CHGNet 0.3.0 (machine-learned potential) predicts that the SnSiO4(010) surface in Cmmm, No. 65 (slab thickness = 15.9 Å) has a surface energy γ of 1.01 J/m².
vdW-DF-cx gives the (001) surface plane of cadmium antimonide (CdSb) in Pbca, No. 61 (slab thickness = 12.7 Å) a surface energy γ of 0.43 J/m².
DFT-PBEsol gives the (010) surface plane of lithium titanium oxide (LiTi2O4) in Imm2, No. 44 (slab thickness = 4.0 Å) a surface energy γ of 0.66 J/m².
PET-OMat-S (machine-learned potential) gives the S-phase MgCuAl2(001) surface (slab thickness = 7.1 Å) a surface energy γ of 1.36 J/m².
SCAN gives the Cd6Te5Se(10-10) surface in P31m, No. 157 (slab thickness = 13.9 Å) (remark: doubtful: it includes the strain energy of another functional's geometry) a surface energy γ of 0.24 J/m².
PET-OMat-S (machine-learned potential) gives the (100) surface plane of yttrium iron nickel silicide (YFeNiSi2) in I-4m2, No. 119 (slab thickness = 7.7 Å) a surface energy γ of 1.88 J/m².
SCAN gives the (11-20) surface of Sc3AlN4 in R-3m (4.7 Å film) (remark: doubtful: it includes the strain energy of another functional's geometry) a surface energy γ of 3.20 J/m².
DFT-PBE predicts that the (10-10) surface of CrMn3Te4 in P-3m1 (3.6 Å film) (remark: not the ground state; doubtful: it includes the strain energy of another functional's geometry) has a surface energy γ of 0.37 J/m².
AM05 gives the (11-20) surface of GaAlB2N4 in P3m1 (5.7 Å film) (remark: doubtful: it includes the strain energy of another functional's geometry) a surface energy γ of 0.83 J/m².
MACE-MPA-0 (machine-learned potential) gives the (100) surface of AgAl6 in C2/m (4.3 Å film) a surface energy γ of 0.91 J/m².
DFT-PBEsol predicts that the (001) surface of Ta2B in Pbcn (8.4 Å film) has a surface energy γ of 3.35 J/m².
DFT-PBE gives the intermetallic AuInSn(11-20) surface in R-3m, No. 166 (slab thickness = 7.0 Å) (remark: doubtful: it includes the strain energy of another functional's geometry) a surface energy γ of 0.49 J/m².
DFT-PBE predicts that the Cs2SnBr2I4(110) surface in Imm2, No. 44 (slab thickness = 13.7 Å) has a surface energy γ of 0.04 J/m².
MACE-MPA-0+D3(BJ) (machine-learned potential) predicts that the wurtzite-derived MgGeN2(100) surface (slab thickness = 8.3 Å) has a surface energy γ of 2.09 J/m².
bond-order (force field) predicts that the (110) surface of zinc-blende CdTe in F-43m (11.5 Å film) has a surface energy γ of 0.57 J/m².
MACE-MPA-0 (machine-learned potential) predicts that the L12 Fe3Pd(111) surface in Pm-3m, No. 221 (slab thickness = 4.3 Å) has a surface energy γ of 1.66 J/m².
DFT (LDA) predicts that the (010) surface plane of lithium gallium aluminum oxide (Li2GaAlO4) in C2/m, No. 12 (slab thickness = 5.8 Å) (remark: doubtful: it includes the strain energy of another functional's geometry) has a surface energy γ of 2.13 J/m².
DFT-PBEsol predicts that the NaCl-type MgSe(001) surface (slab thickness = 8.2 Å) has a surface energy γ of 0.43 J/m².
r²SCAN+D3(BJ) predicts that the ZrWGe2Si2(010) surface in Amm2, No. 38 (slab thickness = 7.1 Å) (remark: doubtful: it includes the strain energy of another functional's geometry) has a surface energy γ of 1.90 J/m².
DFT-PBEsol predicts that the Si2CGe(100) surface in Pmn21, No. 31 (slab thickness = 8.5 Å) has a surface energy γ of 1.19 J/m².
DFT-PBE predicts that the (10-10) surface of Na2LiF3 in P-3m1 (5.5 Å film) has a surface energy γ of 0.53 J/m².
DFT-PBEsol predicts that the (100) surface plane of vanadium boride (V3B4) in Immm, No. 71 (slab thickness = 5.9 Å) has a surface energy γ of 4.18 J/m².
DFT-r2SCAN gives the (010) surface plane of zirconium hafnium oxide (ZrHfO4) in Pmmn, No. 59 (slab thickness = 3.5 Å) a surface energy γ of 1.08 J/m².
RPBE gives the (100) surface of CdZn2S3 in I-4m2 (7.9 Å film) (remark: doubtful: it includes the strain energy of another functional's geometry) a surface energy γ of 0.36 J/m².